DFT results

compound; system; method; remark; ¹⁷O QCC (C_Q) [MHz]
InGaZnO₄ in a low-density amorphous state at 5.24 g/cm³; "O atom (bonded to 4 In; 3.54 Å from the defect) at an O vacancy (charge 0; the missing O was bonded to 1 In, 1 Ga and 1 Zn; nearest metals Ga at 1.5 Å, In at 1.9 Å, Zn at 3.0 Å, Zn at 3.4 Å and Zn at 3.7 Å)"; LAK on r2SCAN geometries; "such values missed their lab check; a learned potential made the glass"; 1.84